First-principles data

Crystal, Space group, Case, Functional, Remark, Result
BaPtIn3, #129, -, hybrid DFT (HSE06), -, density of states within about 0.4 eV of the Fermi level 0.411 states/eV per atom
Cu7Al6, #166, "point defect Co_{Cu} (12-fold site), 1 of 28 replaced", DFT (r2SCAN), -, density of states within about 0.4 eV of the Fermi level 0.300 states/eV per atom
TaAu5, #38, -, hybrid DFT (HSE06), -, density of states within about 0.4 eV of the Fermi level 0.404 states/eV per atom
La4InCl5, #12, -, hybrid DFT (HSE06), -, density of states within about 0.4 eV of the Fermi level 0.376 states/eV per atom
Sr2IrCu3Ga4, #115, "point defect Ir_{i}^0, supercell size: 30 atoms", hybrid DFT (HSE06), -, density of states within about 0.4 eV of the Fermi level 0.356 states/eV per atom
MgCu2Zn6, #12, -, hybrid DFT (HSE06), -, density of states within about 0.4 eV of the Fermi level 0.219 states/eV per atom
Y2ScAs2, #127, "point defect P_{As}, 1 of 12 replaced", hybrid DFT (HSE06), -, density of states within about 0.4 eV of the Fermi level 0.580 states/eV per atom
CaZnGe, #187, "point defect V_{Zn}^0 (site 1 of 2), supercell size: 36 atoms", DFT-PBEsol, "doubtful: the average over energy may be far from the value at the Fermi level itself, and can even change the other way", density of states within about 0.4 eV of the Fermi level 0.367 states/eV per atom
ordered Ta0.5Nb0.5Ru3, #139, "point defect Pb_{Ta}, 1 of 4 replaced", r2SCAN+SOC, -, density of states within about 0.4 eV of the Fermi level 1.086 states/eV per atom
ordered Hf0.2Zr0.8N, #139, "point defect Ti_{Zr} (site 1 of 2), 12.5% Ti substitution", DFT-PBEsol, -, density of states within about 0.4 eV of the Fermi level 0.336 states/eV per atom
mu-W6Fe7, -, -, DFT (r2SCAN), -, density of states within about 0.4 eV of the Fermi level 0.844 states/eV per atom; spin polarisation near the Fermi level -2.14 %; largest spin moment on one atom 2.686 μB
HfTi6SiC4, #187, "point defect V_{Ti}^0 (site 3 of 3), supercell size: 48 atoms", DFT-PBEsol, -, density of states within about 0.4 eV of the Fermi level 0.454 states/eV per atom
Ti3Sn, Pm-3m, "Nb substituting for Sn, 1 in 8", DFT-PBEsol, -, density of states within about 0.4 eV of the Fermi level 1.339 states/eV per atom
ordered YTe0.5Se0.5, #99, "point defect V_{Y}^0 (next to 4 Se and 2 Te), supercell size: 32 atoms", OFR2, -, density of states within about 0.4 eV of the Fermi level 0.509 states/eV per atom
Sc5AsTe5, #12, -, MS-PBEl, -, density of states within about 0.4 eV of the Fermi level 0.389 states/eV per atom
BaHf4S8, #166, "point defect V_{S}^0 (site 1 of 2), supercell size: 26 atoms", DFT (r2SCAN), -, density of states within about 0.4 eV of the Fermi level 0.412 states/eV per atom
Nb4AlC3 MAX phase, -, "point defect Si_{C} (site 1 of 2), 4.17% Si substitution", MS-PBEl, -, density of states within about 0.4 eV of the Fermi level 0.312 states/eV per atom
TaRhCo4, #216, "point defect Sc_{Ta}, 1 of 4 replaced", optB86b-vdW, -, density of states within about 0.4 eV of the Fermi level 1.363 states/eV per atom; spin polarisation near the Fermi level -57.69 %; net spin moment of the cell 23.47 μB; largest spin moment on one atom 1.435 μB
V3S5, #2, "point defect W_{V} (site 2 of 4), 1 of 12 replaced", BEEF-vdW, -, density of states within about 0.4 eV of the Fermi level 0.547 states/eV per atom; spin polarisation near the Fermi level 11.63 %; net spin moment of the cell 5.989 μB; largest spin moment on one atom 1.554 μB
IrSn, #164, -, DFT-PBEsol, -, density of states within about 0.4 eV of the Fermi level 0.440 states/eV per atom
TiV2C2, #71, "point defect N_{C}, 12.5% N substitution", DFT (LDA), -, density of states within about 0.4 eV of the Fermi level 0.438 states/eV per atom
Rh2ZnB, #11, "point defect V_{Zn}^0, supercell size: 32 atoms", DFT (r2SCAN), -, density of states within about 0.4 eV of the Fermi level 0.408 states/eV per atom
Ca2Ir2Al3, #12, "point defect Ca_{Al}^0 (next to 2 Al and 4 Ir), supercell size: 28 atoms", DFT (r2SCAN), -, density of states within about 0.4 eV of the Fermi level 0.453 states/eV per atom
TiW5Al2, #115, -, optB88-vdW, -, density of states within about 0.4 eV of the Fermi level 0.573 states/eV per atom
MgCu2O4, #74, "point defect V_{Mg}^0, supercell size: 28 atoms", hybrid DFT (HSE06), -, density of states within about 0.4 eV of the Fermi level 0.087 states/eV per atom; spin polarisation near the Fermi level -99.95 %; net spin moment of the cell 10 μB; largest spin moment on one atom 0.905 μB
Ba2SrPd9, #12, -, HISS, "doubtful: the average over energy may be far from the value at the Fermi level itself, and can even change the other way", density of states within about 0.4 eV of the Fermi level 0.518 states/eV per atom
Co2PtNi6, #12, -, hybrid DFT (HSE06), -, density of states within about 0.4 eV of the Fermi level 0.315 states/eV per atom; spin polarisation near the Fermi level -33.20 %; largest spin moment on one atom 2.143 μB
CsCl-type YbZn, -, -, r2SCAN+D3(BJ), -, density of states within about 0.4 eV of the Fermi level 3.865 states/eV per atom
YRh2Sn, P4/mmm, "neutral Y-on-Sn antisite, 32-atom cell", DFT (r2SCAN), -, density of states within about 0.4 eV of the Fermi level 0.471 states/eV per atom
Ba2Au5Ag5, #47, "point defect Ca_{Ba} (next to 12 Ag and 6 Au), 1 of 4 replaced", MS-PBEl, -, density of states within about 0.4 eV of the Fermi level 0.364 states/eV per atom
TiCo6Si6, #162, "point defect Sb_{Si} (site 1 of 3), 1 of 18 replaced", DFT (r2SCAN), -, density of states within about 0.4 eV of the Fermi level 0.516 states/eV per atom; spin polarisation near the Fermi level -3.98 %; largest spin moment on one atom 0.495 μB
YbCuSb, #194, -, hybrid DFT (HSE06), doubtful, density of states within about 0.4 eV of the Fermi level 0.065 states/eV per atom